First-principles data

Formula & Symmetry & Functional & Rigidity modulus [GPa] & Tensile modulus [GPa] \\
\hline
In$_{2}$Se (indium selenide) & P-3m1, No. 164 & r2SCAN+rVV10 & 18 & 47 \\
TiRuCl$_{6}$ (titanium ruthenium chloride) & Fdd2, No. 43 & r2SCAN+U & 18 & 44 \\
Pb$_{2}$Sc$_{9}$N$_{6}$S$_{2}$ & P-3m1, No. 164 & GGA-PBEsol & 86 & 208 \\
Pd$_{3}$Se$_{8}$ (palladium selenide) & P2$_{1}$, No. 4 & r²SCAN & 13 & 32 \\